Task: estimate the PET-OMat-S+D3(BJ) (machine-learned potential) result for Ga2Cu2Se3S [C2, No. 5] (remark: without LO-TO splitting).
Answer: top zone-centre optical mode 326 cm-1

Task: estimate the SevenNet-l3i5 (machine-learned potential) result for PdBaGe3 [I4mm, No. 107] (-2% uniaxial strain along [110]) (remark: without LO-TO splitting).
Answer: top zone-centre optical mode 181 cm-1